Calculated properties

As measured, unstrained ZnTe (F-43m) has an electron mass of 0.124 m_e (conduction band edge). PBEsol predicts that zinc-blende ZnTe (+3.6% shear strain between [110] and [001]) has an average electron effective mass of 0.08 m₀.
HSEsol predicts that Ti5Al11 (P4mm) (+1.2% uniaxial strain along [110]) has a calculated band-gap energy of 0.00 eV.
PBEsol predicts that Pd2CrTe4 (C2/m) (spins 90° spiral) has a highest spin magnetic moment among all atomic sites of 2.626 μB and a relative energy (ferromagnetic start = 0) of 17.32 meV per Cr atom.
r2SCAN gives SrScAg2Ga2 (P-3m1) (+0.75% uniaxial strain along [0001]) an average DOS within approximately ±0.2 eV of the Fermi level of 0.472 states/eV per atom, a strain energy Es of 0.348 meV atom⁻¹ and a uniaxial stress (+ tensile, − compressive) of 0.652 GPa.
r2SCAN gives ordered CdPbSe0.5Te1.5 (Fmm2) a volume of 39.3 Å^3/atom.
SevenNet-l3i5 (machine-learned potential) predicts that LaYSi2O7 (C2/c) (C2 order with 33% unlike pairs) has a volume of 14.2 Å^3/atom.
PET-MAD-S 1.6 (machine-learned potential) predicts that SrLa2Al2Ge4 (P-1) (C2/m order) has a total energy with respect to the Cm-ordered phase of -12.39 meV atom⁻¹.
PBEsol gives La4PSe3 (I4/mmm) (+0.75% biaxial strain in the (001) plane) a volume of 27.5 Å^3/atom.
PBEsol gives Mn7Co (R-3m) a theoretical density of 8.488 g/cm3, a mean distance to the closest neighbouring atom of 2.403 angstrom, an a-axis lattice constant of 3.944 angstrom, a c lattice constant of 19.32 angstrom and a mean Mn-site bond distance (CN = 8) of 2.415 angstrom.
LDA predicts that CoPd5Si3 (I-4m2) (remark: doubtful: it includes the strain energy of another functional's geometry) has a formation enthalpy of -0.58 eV/atom.
PET-MAD-S 1.6 (machine-learned potential) predicts that Ba2Cd2AsSbF2 (P4mm) (on the lattice of Ba2Zn2AsSbF2) has a G_VRH of 31.00 GPa, a Hill Young's modulus EH of 80.11 GPa, an elastic stiffness c11 of 121.5 GPa, an elastic stiffness c12 of 42.25 GPa, an elastic stiffness c13 of 49.87 GPa and an elastic stiffness c33 of 69.48 GPa.
PBEsol gives NiCuAl2 (P4/mmm) (+1% biaxial strain in the (001) plane) a calculated band-gap energy of 0.00 eV.